Computed values

Y6CO5 (space group C2/m) | r2SCAN | resistivity–mean free path product along the worst axis: 14.1 ×10⁻¹⁶ Ω m²
Al2PrSi2 (space group P-3m1) | r2SCAN | mean atomic volume: 21.3 Å³ per atom
AcBaF5 (space group C2/c) | r2SCAN | ΔE_hull: 55 meV per atom | E_coh per atom: 5.78 eV per atom | D_calc: 6.26 g cm⁻³ | formation energy per atom including spin-orbit coupling: -4.351 eV per atom
Cr2CoRh9 (space group P4/mmm) | r2SCAN | resistivity–mean free path product along the worst axis: 7.76 ×10⁻¹⁶ Ω m² | transport spin polarisation: 18 %